{"formula": "low-density a-InGaZnO₄ model with ρ = 5.24 g·cm⁻³", "case": "O atom (neighbours Ga at 1.86 Å (which has 3 O), Zn at 1.87 Å (4 O), In at 2.06 Å (6 O); 2.84 Å from the defect) at an O vacancy (charge 0; the missing O was bonded to 1 In, 1 Ga and 1 Zn; nearest metals Ga at 1.4 Å, Zn at 1.8 Å, In at 2.2 Å, Zn at 3.0 Å and In at 3.5 Å)", "xc": "r²SCAN", "remark": "such values missed their lab check; a learned potential made the glass", "nuclear quadrupole coupling constant C_Q of ¹⁷O [MHz]": 5.36, "ηQ": 0.48}
{"formula": "a-InGaZnO (In:Ga:Zn = 3:1:2)", "case": "O atom (bonded to 1 Ga and 3 Zn at 1.84 to 2.16 Å), quenched, defect-free, sample ID 4", "xc": "r2SCAN with semicore states", "remark": "such values missed their lab check; a learned potential made the glass", "nuclear quadrupole coupling constant C_Q of ¹⁷O [MHz]": -3.67}
{"formula": "amorphous In-Ga-Zn oxide (In:Ga:Zn = 4:1:1)", "case": "O atom (bonded to 2 In and 1 Ga; 2.54 Å from the defect) at interstitial H (charge -1; as a hydroxyl; nearest metals Ga at 2.5 Å, In at 2.6 Å, In at 2.7 Å, Ga at 2.8 Å and In at 3.1 Å)", "xc": "HSE06 on r2SCAN geometries", "remark": "such values missed their lab check; a learned potential made the glass; metals trap two of the electrons, and in HSE06 such forms are almost never as stable as charge +1; includes a lasting rearrangement of the glass", "nuclear quadrupole coupling constant C_Q of ¹⁷O [MHz]": 5.76}
{"formula": "a-In-Ga-O (cation ratio In:Ga = 1:1)", "case": "O atom (bonded to 1 In and 2 Ga at 1.85 to 2.15 Å), quenched, defect-free, sample ID 2", "xc": "HSE06 on r2SCAN geometries", "remark": "such values missed their lab check; a learned potential made the glass", "nuclear quadrupole coupling constant C_Q of ¹⁷O [MHz]": 3.61}
{"formula": "a-In-Ga-O (cation ratio In:Ga = 3:1)", "case": "O atom (bonded to 4 In; 3.44 Å from the defect) at an O vacancy (charge +2; the missing O was bonded to 3 In; nearest metals In at 2.3 Å, In at 2.5 Å, In at 2.6 Å, In at 2.6 Å and Ga at 3.5 Å)", "xc": "r²SCAN", "remark": "such values missed their lab check; a learned potential made the glass", "nuclear quadrupole coupling constant C_Q of ¹⁷O [MHz]": 1.96, "ηQ": 0.83}
{"formula": "a-InGaZnO (In:Ga:Zn = 3:2:1)", "case": "O atom (bonded to 2 In and 1 Ga; to 2 In, 1 Ga and 1 Zn without the defect; 2.56 Å from the defect) at interstitial H (charge -1; as H on metal; nearest metals Ga at 1.8 Å, In at 2.0 Å, Zn at 2.4 Å, In at 2.5 Å and Ga at 2.8 Å)", "xc": "LAK on r2SCAN geometries", "remark": "such values missed their lab check; a learned potential made the glass; usually not the lowest form at this charge; includes a lasting rearrangement of the glass", "nuclear quadrupole coupling constant C_Q of ¹⁷O [MHz]": 2.98}
{"formula": "a-In₂O₃", "case": "O atom (bonded to 3 In at 2.05 to 2.09 Å) (the higher in coupling of 2 such), quenched, defect-free, sample ID 2", "xc": "r2SCAN with semicore states", "remark": "such values missed their lab check; a learned potential made the glass", "nuclear quadrupole coupling constant C_Q of ¹⁷O [MHz]": 5.88}
{"formula": "a-InGaZnO (In:Ga:Zn = 1:3:2)", "case": "O atom (bonded to 2 Ga and 1 Zn; to 1 In, 1 Ga and 1 Zn without the defect; 3.68 Å from the defect) at interstitial H (charge -1; as a hydroxyl; nearest metals Ga at 2.4 Å, Ga at 2.4 Å, In at 2.6 Å, In at 2.6 Å and Ga at 3.0 Å)", "xc": "LAK on r2SCAN geometries", "remark": "such values missed their lab check; a learned potential made the glass; it may ionize in a larger cell; metals trap two of the electrons, and in HSE06 such forms are almost never as stable as charge +1; the sign means little, as η is near 1", "nuclear quadrupole coupling constant C_Q of ¹⁷O [MHz]": -5.43}
{"formula": "a-In-Ga-O (cation ratio In:Ga = 1:5)", "case": "O atom (bonded to 3 Ga; 3.17 Å from the defect) at an O vacancy (charge 0; the missing O was bonded to 3 Ga; nearest metals Ga at 1.5 Å, Ga at 1.8 Å, Ga at 2.1 Å, Ga at 3.2 Å and Ga at 3.5 Å)", "xc": "LAK on r2SCAN geometries", "remark": "such values missed their lab check; a learned potential made the glass", "nuclear quadrupole coupling constant C_Q of ¹⁷O [MHz]": 3.56}
{"formula": "a-InGaZnO (In:Ga:Zn = 2:1:2)", "case": "O atom (bonded to 2 In and 1 Zn; 2.79 Å from the defect) at an O vacancy holding one H (charge -1; as H on metal; the missing O was bonded to 1 In, 1 Ga and 1 Zn; nearest metals Ga at 1.9 Å, Zn at 1.9 Å, In at 2.2 Å, In at 3.5 Å and Ga at 3.5 Å)", "xc": "r²SCAN", "remark": "such values missed their lab check; a learned potential made the glass; it may ionize in a larger cell; metals trap two of the electrons, and in HSE06 such forms are almost never as stable as charge +1", "nuclear quadrupole coupling constant C_Q of ¹⁷O [MHz]": 4.88, "ηQ": 0.44}
{"formula": "amorphous In-Ga-Zn oxide (In:Ga:Zn = 1:1:4)", "case": "O atom (bonded to 1 In and 3 Zn; 3.40 Å from the defect) at interstitial H (charge +1; as a hydroxyl; nearest metals Zn at 2.4 Å, Ga at 2.5 Å, Zn at 2.7 Å, Zn at 2.7 Å and Zn at 2.7 Å)", "xc": "LAK on r2SCAN geometries", "remark": "such values missed their lab check; a learned potential made the glass; includes a lasting rearrangement of the glass", "nuclear quadrupole coupling constant C_Q of ¹⁷O [MHz]": 3.28}
{"formula": "amorphous In-Ga-Zn oxide (In:Ga:Zn = 5:1:6)", "case": "O atom (bonded to 2 In, 1 Ga and 1 Zn at 1.98 to 2.34 Å), defect-free, quenched sample 3", "xc": "r²SCAN", "remark": "such values missed their lab check; a learned potential made the glass; the sign means little, as η is near 1", "nuclear quadrupole coupling constant C_Q of ¹⁷O [MHz]": 3.06, "ηQ": 0.94}
{"formula": "a-Ga₂O₃", "case": "O atom (bonded to 4 Ga; 3.69 Å from the defect) at an O vacancy holding two H (charge +2; as one H on metal and a hydroxyl; the missing O was bonded to 3 Ga; nearest metals Ga at 1.8 Å, Ga at 1.8 Å, Ga at 2.6 Å, Ga at 3.1 Å and Ga at 3.5 Å)", "xc": "LAK on r2SCAN geometries", "remark": "such values missed their lab check; a learned potential made the glass", "nuclear quadrupole coupling constant C_Q of ¹⁷O [MHz]": -4.01}
{"formula": "a-In-Zn-O (cation ratio In:Zn = 1:1)", "case": "O atom (bonded to 2 In and 2 Zn at 1.97 to 2.40 Å), quenched, defect-free, sample ID 2", "xc": "LAK on r2SCAN geometries", "remark": "such values missed their lab check; a learned potential made the glass", "nuclear quadrupole coupling constant C_Q of ¹⁷O [MHz]": 3.53}
{"formula": "a-InGaZnO (In:Ga:Zn = 2:3:1)", "case": "O atom (bonded to 1 In and 2 Ga; 3.00 Å from the defect) at interstitial H (charge -1; as H on metal; nearest metals Zn at 1.6 Å, Ga at 2.6 Å, Ga at 2.7 Å, Ga at 3.1 Å and Ga at 3.1 Å)", "xc": "r²SCAN", "remark": "such values missed their lab check; a learned potential made the glass; usually not the lowest form at this charge", "nuclear quadrupole coupling constant C_Q of ¹⁷O [MHz]": 4.48, "ηQ": 0.42}
{"formula": "a-InGaZnO (In:Ga:Zn = 2:1:1)", "case": "O atom (bonded to 2 In, 1 Ga and 1 Zn; 3.96 Å from the defect) at interstitial H (charge -1; as a hydroxyl; nearest metals Zn at 2.4 Å, Zn at 2.5 Å, In at 2.6 Å, In at 2.8 Å and In at 3.0 Å)", "xc": "LAK on r2SCAN geometries", "remark": "such values missed their lab check; a learned potential made the glass; metals trap two of the electrons, and in HSE06 such forms are almost never as stable as charge +1", "nuclear quadrupole coupling constant C_Q of ¹⁷O [MHz]": 1.49}
{"formula": "a-InGaZnO (In:Ga:Zn = 1:1:2)", "case": "O atom (bonded to 1 Ga and 2 Zn; 3.71 Å from the defect) at interstitial H (charge +1; as a hydroxyl; nearest metals Ga at 2.4 Å, Zn at 2.5 Å, Zn at 2.6 Å, Zn at 2.8 Å and Ga at 2.9 Å)", "xc": "r²SCAN", "remark": "such values missed their lab check; a learned potential made the glass", "nuclear quadrupole coupling constant C_Q of ¹⁷O [MHz]": 4.16, "ηQ": 0.84}
{"formula": "a-InGaZnO (In:Ga:Zn = 3:1:1)", "case": "O atom (bonded to 3 Ga; 2.85 Å from the defect) at an O vacancy holding one H (charge +1; as H on metal; the missing O was bonded to 2 In and 2 Zn; nearest metals Zn at 1.8 Å, In at 2.2 Å, Zn at 2.6 Å, In at 3.1 Å and Ga at 3.1 Å)", "xc": "LAK on r2SCAN geometries", "remark": "such values missed their lab check; a learned potential made the glass", "nuclear quadrupole coupling constant C_Q of ¹⁷O [MHz]": 5.63}
{"formula": "a-InGaZnO (In:Ga:Zn = 2:2:1)", "case": "O atom (bonded to 1 In, 1 Ga and 1 Zn; 2.11 Å from the defect) at interstitial H (charge -1; as a hydroxyl; nearest metals Zn at 2.4 Å, Zn at 2.5 Å, In at 2.8 Å, In at 2.9 Å and In at 2.9 Å)", "xc": "LAK on r2SCAN geometries", "remark": "such values missed their lab check; a learned potential made the glass; metals trap two of the electrons, and in HSE06 such forms are almost never as stable as charge +1; includes a lasting rearrangement of the glass", "nuclear quadrupole coupling constant C_Q of ¹⁷O [MHz]": 4.82}
{"formula": "a-InGaZnO (In:Ga:Zn = 4:2:3)", "case": "O atom (bonded to 3 In and 1 Ga; 3.02 Å from the defect) at interstitial H (charge -1; as H on metal; nearest metals In at 1.8 Å, In at 2.0 Å, Ga at 2.1 Å, In at 2.6 Å and In at 3.5 Å)", "xc": "LAK on r2SCAN geometries", "remark": "such values missed their lab check; a learned potential made the glass; usually not the lowest form at this charge", "nuclear quadrupole coupling constant C_Q of ¹⁷O [MHz]": -2.47}
{"formula": "amorphous In-Ga-Zn oxide (In:Ga:Zn = 10:1:1)", "case": "O atom (bonded to 3 In at 2.00 to 2.15 Å), defect-free, quenched sample 1", "xc": "r2SCAN with semicore states", "remark": "such values missed their lab check; a learned potential made the glass", "nuclear quadrupole coupling constant C_Q of ¹⁷O [MHz]": 4.94}
{"formula": "a-In-Ga-O (cation ratio In:Ga = 1:2)", "case": "O atom (bonded to 3 Ga; to 1 In and 3 Ga without the defect; 3.55 Å from the defect) at an O vacancy (charge +2; the missing O was bonded to 1 In and 2 Ga; nearest metals Ga at 1.7 Å, Ga at 1.9 Å, In at 2.2 Å, In at 3.2 Å and Ga at 3.5 Å)", "xc": "HSE06 on r2SCAN geometries", "remark": "such values missed their lab check; a learned potential made the glass", "nuclear quadrupole coupling constant C_Q of ¹⁷O [MHz]": 5.07}
{"formula": "a-In-Zn-O (cation ratio In:Zn = 1:3)", "case": "O atom (bonded to 1 In and 3 Zn at 1.92 to 2.33 Å), quenched, defect-free, sample ID 3", "xc": "r²SCAN", "remark": "such values missed their lab check; a learned potential made the glass", "nuclear quadrupole coupling constant C_Q of ¹⁷O [MHz]": 1.91, "ηQ": 0.38}
{"formula": "a-InGaZnO (In:Ga:Zn = 5:1:3)", "case": "O atom (bonded to 4 In; 3.70 Å from the defect) at interstitial H (charge -1; as H on metal; nearest metals In at 2.0 Å, In at 2.0 Å, Zn at 2.4 Å, Zn at 2.8 Å and In at 3.6 Å)", "xc": "LAK on r2SCAN geometries", "remark": "such values missed their lab check; a learned potential made the glass; usually not the lowest form at this charge", "nuclear quadrupole coupling constant C_Q of ¹⁷O [MHz]": 2.44}